Calculated properties

Task: estimate the ωB97M-V/SMD//B3LYP-D4 result for the fourth intermediate in the aqueous cleavage of the Si-O bond of SiF3-OSi(OH)3 (a cluster model of SiO2) by H2PO4⁻ (3 further explicit waters, etchant at 1 mol/L, associative path; at this point: adduct).
Answer: Si-O WBO (bond to leaving group) 0.36, intrinsic atomic orbital partial charge on the central silicon atom 1.94 e and IAO partial charge of the leaving oxygen atom -0.85 e

Q: What does rev-vdW-DF2 give for C2H6 adsorbed on the Pt(111) surface?
A: The max. C-H bond length (adsorbate) is 1.11 Å and the C–C bond distance in the adsorbate is 1.52 Å.

Task: estimate the r2SCAN + defect scattering theory result for off-center substitutional H at the Rh site in rhodium aluminide (Pm-3m) (remark: not checked against measurements).
Answer: specific residual resistivity (dilute limit) 9.85 μΩ cm per at.%

Task: estimate the r2SCAN result for a Ga atom (neighbours O at 1.79, 1.83, 1.88 and 1.90 Å; nearest metal In at 2.91 Å) in amorphous oxide with a metal composition of In:Ga:Zn = 1:2:1 (melt-quench model no. 3, without defects) (remark: not checked against measurements; a learned potential made the glass).
Answer: initial-state ΔBE(Ga 1s) vs. the Ga mean in the defect-free film 0.00 eV

Q: What does scalar-relativistic r2SCAN give for an isolated pair of neutral K and Ni atoms (lowest electronic state found, head-on collision, by centre-of-mass energy) (remark: not checked against measurements)?
A: The closest-approach distance at 1 eV is 1.733 Å, the closest-approach distance at 3 eV is 1.569 Å, the closest-approach distance at 10 eV is 1.366 Å, the closest-approach distance at 30 eV is 1.155 Å, the closest-approach distance at 100 eV is 0.904 Å and the closest-approach distance at 300 eV is 0.696 Å.

Task: estimate the PBEsol ΔSCF on r2SCAN+rVV10 geometries result for a Ti atom (bonded to 4 Br, and to 4 Ru of the surface) of intact adsorbed TiBr4 on bare Ru(0001) (coverage 0.99 per nm²) (remark: not checked against measurements; partly dissociated, with a bond stretched by over 18%; less sure for a transition metal in a compound).
Answer: Ti 2p3/2 binding energy shift relative to Ti bonded to 4 Br in gas-phase TiBr4, with the work function of the adsorbate-free surface added -4.19 eV

Q: What does r2SCAN+rVV10 give for Si2H6 on clean NiAl(110) (adsorbed as the whole molecule, 1.08 per square nanometre) (remark: partly dissociated, with a bond stretched by over 18%)?
A: The adsorption-induced deformation energy of the surface is 0.70 eV, the adsorbate strain energy (distortion/interaction analysis) is 3.19 eV, the interaction energy of the deformed adsorbate and surface is -6.19 eV and the nonlocal dispersion contribution to the adsorption energy is -0.40 eV.

Q: What does r2SCAN with semicore states give for an In atom (bonded to 6 O at 2.09 to 2.39 Å) (the lower in coupling of 2 such) in amorphous In-Ga oxide (In:Ga = 3:1) (defect-free, quenched sample 2) (remark: such values missed their lab check, which had only other elements; a learned potential made the glass)?
A: The ¹¹⁵In NQCC (C_Q) is -237 MHz.

Q: What does PBEsol give for NaCl-type AlN with Ga substituting 50% of the cations (fully relaxed, single Al24Ga24N48 SQS) (remark: the same calculation in r2SCAN+rVV10 missed its lab check)?
A: The relative energy with respect to the wurtzite phase is 576.3 meV per formula unit.

Task: estimate the LDA result for (Li, Ta)-codoped w-AlN with Li on 16.7% and Ta on 16.7% of cation sites (cell and ions relaxed to zero stress, one Al32Li8Ta8N48 SQS cell, single ferroelectric domain) (remark: not checked against measurements; functionals disagree widely).
Answer: e33 4.20 C/m2

Q: What does HSE06-D3(BJ)//r2SCAN+rVV10 give for the reaction Ru(PhEt)(Et-chd·H)* + H2 → RuH(PhEt)* + Et-chd·H2 on methylated amorphous SiO2 (a model of SiOCH), with 2.8 Si-CH3 and 1.4 OH per nm², carrying the product of O-H* + Ru(PhEt)(Et-chd) → O-Ru(PhEt)(Et-chd·H)* (1.45 nm² surface unit cell) (remark: not checked against measurements; one patch of a glass that a learned potential made; the slab may have a lower form)?
A: The final-state energy with products adsorbed, relative to reactants at infinite separation is -1.18 eV, the reaction energy from the separated reactants to the separated products is 0.10 eV and the desorption energy of the gaseous by-product is 1.28 eV.

Task: estimate the transition-state theory on ωB97M-V//r2SCAN+rVV10 result for the reaction N-H* + HfCl4 → N-HfCl3* + HCl (first ligand exchange) on Si(100)-(2×1), with one NH2 and one H on each dimer, and every NH2 on the same side of the row (1.18 nm² cell) (remark: r2SCAN+rVV10 missed its lab check on barriers; a higher saddle may lie on the way; the products lie above the transition state).
Answer: log10 of the surface reaction rate constant in s⁻¹, starting from the adsorbed state, at 100 °C -4.8, log10 of the surface reaction rate constant in s⁻¹, starting from the adsorbed state, at 200 °C -1.1, log10 of the surface reaction rate constant in s⁻¹, starting from the adsorbed state, at 300 °C 1.4 and log10 of the surface reaction rate constant in s⁻¹, starting from the adsorbed state, at 400 °C 3.1

Q: What does r2SCAN give for aluminum (Fm-3m) (shear plane (111), shear direction [11-2], remaining stresses zero) (remark: past the first instability in r2SCAN)?
A: The strain normal to the shear plane at 17.5% shear strain is 2.5 %, the strain normal to the shear plane at 19% shear strain is 2.8 %, the strain normal to the shear plane at 21% shear strain is 3.3 % and the strain normal to the shear plane at 24.5% shear strain is 4.0 %.

Q: What does rev-vdW-DF2//r2SCAN+rVV10 give for Si(OEt)4 adsorbed on amorphous Al2O3 with 7.2 F per nm² (adsorbed as the whole molecule, 0.45 per square nanometre) (remark: not checked against measurements; one small patch, and a learned potential made the glass; the surface is metastable, as it has a lower form)?
A: The energy of adsorption, negative when adsorption is favorable is -1.97 eV.

Task: estimate the PBEsol result for Mo migration by the vacancy mechanism in α-Ti (P63/mmc) (path: the lowest for long-range travel, on Ti's site, paired with a vacancy of Ti).
Answer: diffusion barrier 0.38 eV

Task: estimate the ωB97M-V//PBE0-D3(BJ) result for the gas-phase reaction TiCl3(NHMe) → TiCl3 + NHMe (remark: not checked against measurements; unsure, as CCSD(T) disagrees).
Answer: bond dissociation enthalpy at 298 K 295.5 kJ/mol, ΔrG (298 K, 1 bar) 245 kJ/mol, ΔrG (500 K, 1 bar) 211 kJ/mol and ΔrG (700 K, 1 bar) 177 kJ/mol

Task: estimate the PBE0-D3(BJ)//ωB97X-D3(BJ) result for gaseous SnH2(NH2)2 (name: diamidodihydridotin) (remark: not checked against measurements; the ion is at best metastable).
Answer: adiabatic electron affinity -0.17 eV and vertical detachment energy (VDE) of the anion 1.08 eV

Q: What does r2SCAN on r2SCAN+rVV10 geometries give for a C atom (bonded to 3 H and Ga) of intact adsorbed GaMe3 on bare RuAl(110) surface (coverage = 1.00/nm2) (remark: at best metastable, as a reacted form is lower)?
A: The net Bader charge of the carbon atom in the ground state is -0.43 e, the Bader charge of C with the core hole (hole charge included) is -1.23 e and the gain in QTAIM electron population of the adsorbate due to the core hole (exaggerates the charge transfer) is 0.54.

Q: What does harmonic transition-state theory on rev-vdW-DF2 give for the reaction TiNCl* → TiN* + Cl* on N/Ti-terminated TiN(100) (remark: this method missed its lab check on barriers)?
A: The base-10 logarithm of the forward reaction rate constant in s⁻¹ at 200 °C is -0.2, the base-10 logarithm of the forward reaction rate constant in s⁻¹ at 300 °C is 2.0, the base-10 logarithm of the forward reaction rate constant in s⁻¹ at 400 °C is 3.5 and the log10 of the reverse rate constant in s⁻¹ at 300 °C, per site at unit coverages is 11.2.

Task: estimate the r2SCAN-D4//ωB97X-D3(BJ) result for the gas-phase dissociative ionization e⁻ + TaO(OMe)3 → Ta(OMe)3⁺ + O + 2 e⁻ (remark: not checked against measurements).
Answer: thermochemical threshold Eth(0 K) 13.67 eV

Q: What does optB88-vdW//r2SCAN+rVV10 give for the reaction MoO2Br2 → MoO2Br* + Br* on bare cobalt(0001) (0.84 nm² surface unit cell) (remark: r2SCAN+rVV10 missed its lab check on barriers)?
A: The transition-state level, with the zero of energy at the separated reactants is -2.68 eV.

Q: What does HSE06 on r2SCAN geometries give for 3C-SiC (F-43m) with P on 1.56% of the C sites (7.6×10²⁰ cm⁻³) (periodic array of neutral dopants, at the undoped r2SCAN lattice, no spin-orbit coupling) (remark: this method missed its lab check)?
A: The calculated dopant-induced band-gap change ΔEg between host-derived band edges is -0.084 eV.

Task: estimate the scalar-relativistic LDA result for an isolated pair of neutral Br and Y atoms (lowest electronic state found, relative to the separate atoms) (remark: not checked against measurements).
Answer: interaction energy at a separation of 0.3 Å 8645.0 eV, interaction energy at a separation of 0.35 Å 5820.9 eV, interaction energy at a separation of 0.4 Å 4028.7 eV, interaction energy at a separation of 0.45 Å 2906.9 eV, interaction energy at a separation of 0.5 Å 2158.8 eV and interaction energy at a separation of 0.6 Å 1151.8 eV

Task: estimate the r2SCAN+rVV10 result for an isolated slab with 6 metal-atom layers built from bulk antipolar Pbca Hf0.5Zr0.5O2 in the (100) orientation (indices based on a 10.0 × 5.2 × 5.1 Å unit cell, alternating Hf/Zr layers, 2 NH substituted for O per 27 Å² on each side) (remark: not checked against measurements).
Answer: mean d(M–NH2) for surface NH2 bonded to 2 cations 2.28 Å, mean Bader charge qB of surface NH2 species shared by 2 metal centres -0.62 e, ⟨dM–O⟩ for surface μ_2-O 2.00 Å, average net atomic charge (Bader) of surface oxygen with 2 cation neighbors -1.28 e, ⟨dM–O⟩ for surface μ_4-O 2.21 Å and average net atomic charge (Bader) of surface oxygen with 4 cation neighbors -1.38 e